r²SCAN+rVV10 gives a Ti atom (in I3Ti; bonded to 3 I, and to 2 O of the surface) of reacted TiI4 (split into I3Ti (on O and Zr) and I (on Zr)) on clean monoclinic ZrO2(-111) surface (θ = 0.75 nm⁻²) (remark: other products may be lower) a shortest bond length Ti-I of 2.64 Å, a longest bond length Ti-I of 2.94 Å, a shortest bond length Ti-O (to the surface) of 1.76 Å, a longest bond length Ti-O (to the surface) of 1.84 Å and a height above the adsorbate-free surface's top heavy atom of 1.3 Å.